Calculated properties

| crystal | space group | theory | remark | bulk modulus [GPa] |
|---|---|---|---|---|
| In4NSbPAs | Cm | MACE-MPA-0 (machine-learned potential) | - | 62 |
| Ca4SrO5 | I4/m | PET-MAD-S 1.6 (machine-learned potential) | - | 99 |
| AuSnAs | R3m | DFT (PBEsol) | - | 49 |
| GaAsO4 | Cmmm | DFT (PBEsol) | - | 201 |
| Ga4NAs2Sb | I-42m | MACE-MPA-0 (machine-learned potential) | - | 60 |
| Pb3Zn2S2Te3 | Cm | MACE-MPA-0 (machine-learned potential) | - | 16 |
| TlFeB2O6 | R-3 | DFT (PBEsol) | not the ground state | 155 |
| Y3RhAl3Sn2 | P-62m | HSE12s | - | 87 |
| Cu2ZnGeSe2Te2 | Fmm2 | PET-MAD-S 1.6 (machine-learned potential) | - | 57 |
| La2Mn3CoGe4 | C222 | DFT (PBEsol) | - | 114 |
| Ti2CrN | P-3m1 | DFT (PBEsol) | - | 156 |
| InAlS3 | Cmc2_1 | rVV10 | - | 40 |